Computed values

## PbHfCl6 (space group No. 163)
r2SCAN + SOC results
spin splitting of the valence band: 0.00 meV
valence-band spin-splitting coefficient α: 0.00 eV Å
SOC-induced conduction-band spin splitting: 0.00 meV
conduction-band spin-splitting coefficient α: 0.00 eV Å

## Rh2Ge (space group No. 225)
DFT (r2SCAN) results
⟨V_Bader⟩(Rh): 17.2 Å³
⟨V_Bader⟩(Ge): 11.9 Å³

## (N2H5)4(P4O12) (space group No. 2)
r2SCAN+rVV10 results
volume: 9 Å³ per atom

## SrNi2Cu (space group No. 160)
DFT (r2SCAN) results
3d orbital population per Ni atom (occupied states): 9.0
EF-referenced center of mass of the occupied Ni 3d partial DOS: -1.69 eV
3d orbital population per Cu atom (occupied states): 9.8
EF-referenced center of mass of the occupied Cu 3d partial DOS: -3.13 eV

## KNaAmTaO5 (space group P4/nmm)
DFT (r2SCAN) results
volume: 15 Å³ per atom

## K4MgF6 (space group R-3c)
hybrid DFT (HSE06) results
theoretical E_gap: 8.3 eV

## NaAlI4 (space group Pnma)
r2SCAN+rVV10 results
Pugh's ductility index (B/G): 2.02
speed of longitudinal sound waves: 2.14 km/s
shear sound velocity: 1.17 km/s
mean sound speed: 1.30 km/s
Debye characteristic temperature: 114 K
glass limit of κ_lat: 0.21 W/mK

## SrPtP (space group P213)
DFT (r2SCAN) results
strontium electric field gradient (Vzz): -0.16 ×10²¹ V/m²
strontium electric field gradient (EFG) asymmetry parameter: 0.00
magnitude of CQ(Sr): 1.21 MHz
Sr NQR frequency ν_NQR (highest line): 0.202 MHz
phosphorus electric field gradient (Vzz): -1.90 ×10²¹ V/m²
phosphorus electric field gradient (EFG) asymmetry parameter: 0.00

## PtAu2Zn7 (space group P3m1)
DFT (r2SCAN) results
width of the hyperbolic region: 0.00 eV
average interband dielectric loss factor ε″ over the 800–2500 nm band: 50

## Pt6Zn2B (space group No. 225)
DFT (r2SCAN) results
Pt–B nearest-neighbor distance: 2.06 Å
Pt–Zn nearest-neighbor distance: 2.84 Å

## CaLa2Mg6 (space group No. 191)
DFT (r2SCAN) results
interband ε2 at 3 eV: 6.7
interband ε2 at 5 eV: 3.7

## BaCuFeCmO5 (space group No. 99)
r2SCAN+U results
convex hull distance ΔE_hull: 0.0 meV per atom
crystal density: 8.14 g/cm3
total magnetization: 0.00 μB per formula unit
spin-orbit-corrected formation energy per atom: -2.387 eV/atom

## Sc6C2ON2 (space group No. 12)
DFT (r2SCAN) results
Sc–O nearest-neighbor distance: 2.17 Å
Sc–C nearest-neighbor distance: 2.22 Å
Sc–N nearest-neighbor distance: 2.24 Å

## Ba2FeF6 (space group No. 64)
hybrid DFT (HSE06) results
theoretical minimum direct band gap: 4.58 eV

## Ba4SrSn3O12 (space group No. 229)
DFT (r2SCAN) results
interband ε2 at 3 eV: 0.14
interband ε2 at 5 eV: 0.71

## Mg3Rh2Si (space group No. 227)
DFT (r2SCAN) results
CIELAB lightness L*: 78
a* coordinate in CIELAB color space: 6
CIELAB yellow-blue coordinate b*: -4
metric chroma C*ab: 7

## LaPd8In2 (space group No. 12)
DFT (r2SCAN) results
interband ε2 at 3 eV: 12
interband ε2 at 5 eV: 7.0

## Cs3La3HfS8 (space group No. 166)
r2SCAN+rVV10 results
me* (DOS): 0.66 m_e
conduction-band effective DOS at 300 K: 1.3e+19 cm^-3
energy of the next conduction band above the lowest one: 0.43 eV
hole effective mass: 2.0 m_e
density of states effective mass of holes: 4.4 m_e
Nv at 300 K: 2.3e+20 cm^-3

## InClF2 (space group No. 136)
DFT (r2SCAN) results
In–F nearest-neighbor distance: 2.09 Å
In–Cl nearest-neighbor distance: 2.51 Å

## NaCoVSe3 (space group No. 11)
DFT (r2SCAN) results
⟨V_Bader⟩(Na): 9.9 Å³
⟨V_Bader⟩(Co): 12.3 Å³
⟨V_Bader⟩(V): 10.3 Å³
⟨V_Bader⟩(Se): 30.0 Å³

## Sr4PdBi2Sb2 (space group No. 12)
r2SCAN+rVV10 results
formation energy: -1.0 eV/atom

## Sr2MnPt3As4 (space group P-4m2)
DFT (r2SCAN) results
mean net atomic charge of Sr from Bader analysis: 1.44 e
mean net atomic charge of Mn from Bader analysis: 0.83 e
mean net atomic charge of Pt from Bader analysis: -0.81 e
mean net atomic charge of As from Bader analysis: -0.32 e

## Ti2CoGa2 (space group No. 141)
DFT (r2SCAN) results
titanium electric field gradient (Vzz): 4.87 ×10²¹ V/m²
titanium electric field gradient (EFG) asymmetry parameter: 0.52
magnitude of CQ(Ti): 29.1 MHz
Ti NQR frequency ν_NQR (highest line): 6.05 MHz
cobalt electric field gradient (Vzz): 2.48 ×10²¹ V/m²
cobalt electric field gradient (EFG) asymmetry parameter: 0.00

## ordered RbAgSe0.5S0.5 (space group No. 38)
r2SCAN+rVV10 results
convex hull distance ΔE_hull: 45 meV per atom
atomization energy per atom: 3.04 eV/atom
crystal density: 4.13 g/cm3